{"compound": "cubic Cu1 Ir3", "space_group": "Pm-3m, No. 221", "method": "GGA-PBEsol", "mixing enthalpy (reference states: Ir and Cu, both in space group Fm-3m) [meV atom⁻¹]": 233.9, "Poisson's ratio ν_H in the Hill approximation": 0.321, "longitudinal wave velocity of the polycrystalline aggregate [km s⁻¹]": 5.037, "polycrystalline transverse sound velocity [km s⁻¹]": 2.586, "Debye temperature (elastic) [K]": 361.2}